compound, space group, case, functional, remark, result
YScN₂, Cmmm, "oxygen replacing nitrogen (site 4 of 4), 1/24 substitution", hybrid DFT (HSE06), -, calculated energy separation between the highest filled and lowest empty states 0.000 eV
HfZr2S4Se2, P3m1, "La substituting for Hf, 1 in 4", HSE06+D3(BJ), -, calculated energy separation between the highest filled and lowest empty states 0.000 eV
In₅Ga₂AsSb₆, Cm, "aluminum replacing gallium (next to 1 As and 3 Sb), 1/6 substitution", hybrid DFT (HSE06), -, calculated energy separation between the highest filled and lowest empty states 0.015 eV
Ba₂CuWO₆, I4/mmm, "neutral barium vacancy, supercell size: 30 atoms", hybrid DFT (HSE06), -, calculated energy separation between the highest filled and lowest empty states 0.000 eV; M_tot per cell 1.002 Bohr magnetons; largest single-site spin moment (m_max) 0.705 Bohr magnetons
Y4Ge7, P21, "neutral Ge vacancy (site 1 of 4), 44-atom cell", SOGGA, -, calculated energy separation between the highest filled and lowest empty states 0.000 eV
K₂NaMnCl₆, I4/m, -, SOGGA11, -, calculated energy separation between the highest filled and lowest empty states 0.432 eV
wurtzite-stannite Cu2ZnGeS4, Pmn21, "Ir substituting for Zn, 1 in 4", DFT (PBEsol), "doubtful: the moment doesn't fit the electron count, so bands are partly filled on this k-mesh", calculated energy separation between the highest filled and lowest empty states 0.000 eV
LiSrCrF₆, P312, "neutral strontium self-interstitial, supercell size: 27 atoms", DD-RSH-CAM, -, calculated energy separation between the highest filled and lowest empty states 8.514 eV; M_tot per cell 11 Bohr magnetons; largest single-site spin moment (m_max) 3.780 Bohr magnetons
Li₂MgMnF₆, R3, "neutral magnesium vacancy, supercell size: 40 atoms", hybrid DFT (HSE06), "doubtful: the k-mesh, or the interpolation on it, may be too coarse", calculated energy separation between the highest filled and lowest empty states 0.060 eV
HfSe₃ (hafnium triselenide), P2₁/m, "rhenium replacing selenium (site 1 of 3), 1/24 substitution", SG4, -, calculated energy separation between the highest filled and lowest empty states 0.000 eV
HfFeZn₄, F-43m, "tantalum replacing hafnium, 1/4 substitution", hybrid DFT (HSE06), "doubtful: the moment doesn't fit the electron count, so bands are partly filled on this k-mesh", calculated energy separation between the highest filled and lowest empty states 0.000 eV; M_tot per cell 7.75 Bohr magnetons; largest single-site spin moment (m_max) 3.068 Bohr magnetons
cubic antiperovskite Ca₃GeO, Pm-3m, "niobium replacing calcium, 1/21 substitution", MS-B86bl, -, calculated energy separation between the highest filled and lowest empty states 0.130 eV